[r2SCAN meta-GGA] AlCrFe₁₄ [#123]: DOS(EF) = 0.60 per eV per atom
[r2SCAN+rVV10] HfK₃S₈Tb₃ [#166]: in-plane (ab) electron effective mass = 0.49 mₑ, me*[001] = 1.5 mₑ
[r2SCAN meta-GGA] Gd3NbO7 [Pnma]: average net Bader charge per Gd atom = 2.17 e, average net Bader charge per Nb atom = 2.87 e, average net Bader charge per O atom = -1.34 e
[r2SCAN meta-GGA] Fe₂GaZr₂ [#127]: magnetization M = 0.65 μB/atom
[r2SCAN meta-GGA] Cr₃Pt [#223]: average Bader volume of Cr = 11.4 Å^3, average Bader volume of Pt = 21.7 Å^3
[r2SCAN meta-GGA] ScMoGe [P4/nmm]: DOS(EF) = 0.73 per eV per atom
[r2SCAN+U+rVV10 shifted to the HSE06 gap] Cl₆CsSnTi [#5]: photon energy at which the direct absorption coefficient reaches 1 μm⁻¹ = 2.80 eV, theoretical onset–gap separation (E_onset − E_gap) = 0.05 eV, photon energy at which the direct absorption coefficient reaches 10 μm⁻¹ = 3.49 eV, absorption coefficient at 589 nm from direct transitions = 0.00 per μm, theoretical maximum power conversion efficiency of a 0.5 μm thick solar cell from direct absorption = 4.0 %
[r2SCAN+rVV10] CeHICl [P63mc]: E(VB) − E(VB−1) in the spin channel of the valence-band maximum = 0.00 eV, E_VBM − E_VBM(opposite spin) = 1.69 eV
[r2SCAN meta-GGA] CuInS₃Ti [#63]: ΔHf = -0.93 eV atom⁻¹
[r2SCAN+rVV10] C₁₆H₁₆ClN₃O₄ [#2]: valence-band separation Ev1 − Ev2 = 0.16 eV
[r2SCAN meta-GGA] Cs3Mo2O7Br [P63/mmc]: rate of change of the band gap with pressure = 12.3 meV/GPa, theoretical ∂Eg/∂(ln V) = -0.28 eV, theoretical logarithmic volume derivative of the minimum direct bandgap = -0.23 eV, bulk modulus under hydrostatic loading = 22.3 GPa
[r2SCAN meta-GGA] Cu₃Sn [#221]: optical dielectric constant (real part, 633 nm) = -19, imaginary relative permittivity (2nk) at 633 nm = 9.9
[r2SCAN meta-GGA] Ag₅La₂Y [#139]: unscreened Drude plasma energy = 3.30 eV, minimum Drude plasma frequency over polarization directions = 2.87 eV, lowest plasmon energy = 10.46 eV, −ε1/ε2 at 633 nm = 0.58, solar absorptance of an opaque sample = 40 %, light transmittance τv of a 10 nm layer = 37 %
[r2SCAN shifted to the HSE06 gap] Li3Ta7O19 [P63/m]: photon energy at which the direct absorption coefficient reaches 1 μm⁻¹ = 4.80 eV, theoretical onset–gap separation (E_onset − E_gap) = 0.37 eV, photon energy at which the direct absorption coefficient reaches 10 μm⁻¹ = 5.16 eV, absorption coefficient at 589 nm from direct transitions = 0.00 per μm, theoretical maximum power conversion efficiency of a 0.5 μm thick solar cell from direct absorption = 0.0 %
[r2SCAN+U] U₂Cm₃O₁₀ [#8]: m*_DOS (electrons) = 5.0 mₑ, conduction-band effective DOS at 300 K = 2.8e+20 per cm³, energy of the next same-spin conduction band above the lowest conduction band = 0.07 eV, energy of the opposite-spin conduction band minimum above the CBM = 0.12 eV, effective hole mass = 2.7 mₑ, hole density-of-states effective mass = 1.7 mₑ
[r2SCAN meta-GGA] ScZr2TaC4 [P2/m]: intraband plasma frequency = 3.34 eV, √⟨v_F²⟩ = 6.16 ×10⁵ m/s, λ × ρ0 = 28.2 ×10⁻¹⁶ Ω m², min. plasma freq. = 3.29 eV, ħω_p (max) = 3.44 eV, product of bulk resistivity and mean free path (ρ0λ) along the optimal axis = 25.9 ×10⁻¹⁶ Ω m²